First-principles data

r2SCAN+rVV10 gives Hg at the Bi position (site 1 of 2) in GeBi<sub>4</sub>Te<sub>7</sub> (space group P-3m1) (1/12 substitution) a unit-cell parameter a of 4.350 Å, a cell length c of 24.46 Å, a ⟨d<sub>NN</sub>⟩ (dopant site, 6-fold coordination) of 3.428 Å and a relative change in volume per atom of -0.004 %.
r²SCAN gives Y<sub>2</sub>Rh<sub>5</sub>P<sub>2</sub> (space group P4/mmm) a unit-cell parameter a of 4.076 Å and a cell length c of 8.684 Å.
r²SCAN predicts that Rb at the Ba position (11-fold site) in Ba<sub>2</sub>SiSe<sub>4</sub> (space group P2<sub>1</sub>/m) (x_Rb = 12.5%) has a unit-cell parameter a of 7.036 Å, a b-axis length of 6.883 Å, a cell length c of 9.385 Å, a ⟨d<sub>NN</sub>⟩ (dopant site, 11-fold coordination) of 3.602 Å and a relative change in volume per atom of -0.458 %.
HSE gives Rb<sub>4</sub>KF<sub>5</sub> (space group Immm) a unit-cell parameter a of 3.973 Å, a b-axis length of 5.636 Å and a cell length c of 19.91 Å.
r²SCAN predicts that Sc at the Cu position in CaCu<sub>2</sub>O<sub>3</sub> (space group Pmmn) (x_Sc = 12.5%) has a unit-cell parameter a of 3.941 Å, a b-axis length of 11.09 Å, a cell length c of 3.308 Å, a ⟨d<sub>NN</sub>⟩ (dopant site, 4-fold coordination) of 2.070 Å and a relative change in volume per atom of -2.000 %.
r²SCAN predicts that Co at the Ti position in α-PbO2-type TiO<sub>2</sub> (x_Co = 6.25%) (remark: doubtful: the run may have ended in a false, metastable or unconverged electronic or spin state) has a unit-cell parameter a of 4.540 Å, a b-axis length of 5.516 Å, a cell length c of 4.890 Å, a ⟨d<sub>NN</sub>⟩ (dopant site, 6-fold coordination) of 1.969 Å and a relative change in volume per atom of -0.146 %.
r²SCAN gives Ga substituting for Al in YZn2Al2 (space group I4/mmm) (1 in 10) a unit-cell parameter a of 4.075 Å, a cell length c of 10.91 Å, a ⟨d<sub>NN</sub>⟩ (dopant site, 8-fold coordination) of 2.721 Å and a relative change in volume per atom of -0.173 %.
r²SCAN predicts that Cu at the Li position in LiYW<sub>2</sub>O<sub>8</sub> (space group P2/c) (1/4 substitution) has a unit-cell parameter a of 4.977 Å, a b-axis length of 5.889 Å, a cell length c of 10.89 Å, a ⟨d<sub>NN</sub>⟩ (dopant site, 4-fold coordination) of 2.061 Å and a relative change in volume per atom of 0.082 %.
GGA-PBEsol predicts that Bi at the Sb position in Mn<sub>2</sub>AsSb (space group P-6m2) (x_Bi = 25%) has a unit-cell parameter a of 3.738 Å, a cell length c of 5.657 Å, a ⟨d<sub>NN</sub>⟩ (dopant site, 6-fold coordination) of 2.754 Å and a relative change in volume per atom of 1.765 %.
r²SCAN gives Rh<sub>2</sub>B (space group Pnnm) a unit-cell parameter a of 4.554 Å, a b-axis length of 4.950 Å, a cell length c of 3.174 Å, a ρ of 10.05 g/cm³, an average nearest-neighbour interatomic distance of 2.099 Å and a smallest interatomic separation of 2.099 Å.
r²SCAN predicts that Sn at the As position in Sr<sub>3</sub>As<sub>2</sub> (space group C2/m) (1/14 substitution) has a unit-cell parameter a of 7.630 Å, a b-axis length of 14.54 Å, a cell length c of 4.667 Å, a ⟨d<sub>NN</sub>⟩ (dopant site, 6-fold coordination) of 3.312 Å and a relative change in volume per atom of 1.359 %.
r²SCAN predicts that SnGe<sub>5</sub>SSe<sub>5</sub> (space group Pm) has a unit-cell parameter a of 6.825 Å, a b-axis length of 3.936 Å and a cell length c of 10.72 Å.
GGA-PBEsol predicts that a Lu(Ho) center in HoNi₄Au (space group F4̄3m, no. 216) (on 1 of 4 sublattice sites) has a unit-cell parameter a of 6.844 Å, a ⟨d<sub>NN</sub>⟩ (dopant site, 16-fold coordination) of 2.861 Å and a relative change in volume per atom of -0.443 %.
r²SCAN gives Ti at the Rh position in CsCl-type RhIn (1/16 substitution) a unit-cell parameter a of 3.215 Å, a ⟨d<sub>NN</sub>⟩ (dopant site, 8-fold coordination) of 2.836 Å and a relative change in volume per atom of 1.002 %.
r²SCAN gives Fe<sub>2</sub>Pt (space group Pnma) a unit-cell parameter a of 5.299 Å, a b-axis length of 3.793 Å and a cell length c of 7.979 Å.
r2SCAN+D3(BJ) gives Si at the S position in CdI2-type HfS<sub>2</sub> (1/18 substitution) a unit-cell parameter a of 3.634 Å, a cell length c of 5.813 Å, a ⟨d<sub>NN</sub>⟩ (dopant site, 3-fold coordination) of 2.736 Å and a relative change in volume per atom of -1.622 %.